DFT results

Rh6Ta7(10-11) slab (space group R-3m), 8.8 Å thick film
functional: HSE06
remark: doubtful: it includes the strain energy of another functional's geometry
specific surface energy: 2.9 J m⁻²

O1-NiO2 (space group P-3m1), Na_{Ni} center, 1 out of 9
functional: HSEsol
calculated max. energy gap near EF: 0.679 eV
calculated E_gap (HOMO-LUMO): 0.679 eV
total magnetization of the cell: 3 μB
largest single-site spin moment (m_max): 0.504 μB

Hf5S3Se5Te2 (space group P3m1), neutral Se interstitial, 45-atom cell, from the pure elements
functional: OFR2
remark: doubtful: it includes the strain energy of another functional's geometry
formation energy E_f: 1.5 eV

BiZr2La2Sb (space group Fmm2)
functional: r2SCAN
Debye temperature (elastic): 223.6 K